Compound	Theory	Remark	Result
In(101) [I4/mmm]/Bi2O3(010) [P21/c] interface	r²SCAN+rVV10	-	shortest distance across 2.16 Å; interface dipole 0.66 eV
La0.5Y0.5ScO3/BaTiO3 interface on BaTiO3(001)	a dielectric-dependent hybrid + SOC	this method failed a lab check: barrier for electrons	electron barrier from the first layer into the second -2.815 eV
AlAs/AlGaAs (43.75% Al) interface on Al0.4375Ga0.5625As(001)	HSE06 + SOC	-	electron barrier from the first layer into the second 0.262 eV; hole barrier from the first layer into the second -0.332 eV; calculated first layer's gap 1.980 eV; calculated second layer's gap 1.910 eV
Pd(111)/monolayer WSSe (Se side down) junction	r²SCAN+rVV10 with HSE06 band edges	this method failed a lab check: a barrier's change between two contacts, against spectra	electron barrier 1.266 eV; hole barrier 0.664 eV
monolayer HfSe2 on Pb(100)	r²SCAN+rVV10	-	unrelaxed work of separation 0.407 J/m²; spacing 3.181 Å; work function of the contact 3.966 eV; change of vacuum level on adding the sheet 0.952 eV
Nb6C5 on GaSb(110)	r2SCAN	-	interface energy 1.17 J/m²
C49-TiSi2 in contact with diamond(111)	r2SCAN	-	interface energy 2.97 J/m²
HfNi2Si2 in contact with ZnO(000-1)	r²SCAN with HSE06 band edges	this method failed its lab check	electron barrier -0.56 eV; hole barrier 3.06 eV